Mo4AlC3 (space group P63/mmc), -3% uniaxial strain along [11-20] by r²SCAN -> cell volume per atom 11.8 Å3/atom
InVP2Cl2 (space group Pm), +0.5% biaxial strain in the (100) plane by rev-vdW-DF2 -> cell volume per atom 21.0 Å3/atom